Simulation summary

With DFT (PBEsol), we obtain for the band of the umbrella of CH3 bonded to C (mixed with the wag of CH2 bonded to C and N; 2 modes per cell) at the reacting site after the step O-H* + SiMe3(NEt2) → O-SiMe2(NEt2)* + CH4 on a-SiO2 with 4.1 surface OH sites per nm² (1.5 nm² cell) (remark: such values missed their lab check in r2SCAN+rVV10; one small patch, and a learned potential made the glass; the product may have lower forms) an intensity-weighted ⟨ν̃_harm⟩ of 1336 cm-1.